DFT results

We ran DD-PBE0 on HSE06 geometries on Nb at a substitutional site in diamond cubic Si (charge 0, spin 1/2, about D2d symmetry, nucleus: Si with 4 Si at 2.35 to 2.36 Å, 3.84 Å from the atom with the most spin, mean of 4 alike) (remark: the isotropic part lacks core polarization) and found that its isotropic ²⁹Si hyperfine coupling a is -1.23 MHz and its axial ²⁹Si hyperfine coupling b (A∥ = a + 2b) is 0.21 MHz.